Simulation summary

At the LDA level, Ru substituting for Ir in Mn2IrCo2PtAl2 (space group P-4m2) (1 in 4) (remark: doubtful: it includes the strain energy of another functional's geometry) shows a substitution energy of 0.58 eV.